DFT results

crystal & theory & remark & site-to-nucleus distance of the largest interstitial site [Å] \\
\hline
asymmetric [110] tilt grain boundary in fcc Cu with misorientation angle 78.6° and boundary planes (0 0 1)/($\bar{7}$ 7 2) & r²SCAN & a lower structure may exist; may depend on the cell's size & 1.94 \\